{"formula": "Bi3Cs3S3Te2Se", "sg": "Cm", "xc": "HSE06 hybrid DFT", "elastic Debye temperature [K]": 171.8}
{"formula": "GaLa3C", "sg": "C2/m", "xc": "DFT (PBEsol)", "volume [Å³ per atom]": 25.0}
{"formula": "(100)-oriented AgKSe surface", "sg": "P4/nmm", "case": "17.8 Å film", "xc": "r2SCAN+D3(BJ)-ATM", "surface energy [J/m²]": 0.51}
{"formula": "ordered In0.75Al0.25As0.75Sb0.25", "sg": "Pmm2", "case": "neutral antisite aluminum on the antimony sublattice (Al_Sb), 32-atom cell, from the pure elements", "xc": "BEEF-vdW", "remark": "doubtful: it includes the strain energy of another functional's geometry", "formation energy [eV]": 2.09}
{"formula": "Bi2Ni", "sg": "Pa-3", "xc": "MACE-MPA-0 (machine-learned potential)", "shear modulus (Hill average) [GPa]": 21.58, "Young's modulus (Hill average) [GPa]": 57.96, "elastic constant C11 [GPa]": 96.20, "elastic constant C12 [GPa]": 44.02, "elastic constant C44 [GPa]": 19.01, "Poisson's ratio (Hill average)": 0.343}
{"formula": "AuAgIn", "sg": "I4mm", "case": "(110) surface, 10.1 Å film", "xc": "DFT (PBEsol)", "work function [eV]": 4.55}
{"formula": "Cs2MgMnCl6", "sg": "I4/mmm", "case": "Br substituting for Cl, 1 in 18", "xc": "DFT (PBEsol)", "net spin moment of the cell [μB]": 15, "largest spin moment on one atom [μB]": 4.445}
{"formula": "AuCuGe4P4", "sg": "P2/c", "xc": "r2SCAN meta-GGA", "volume [Å³ per atom]": 18.7}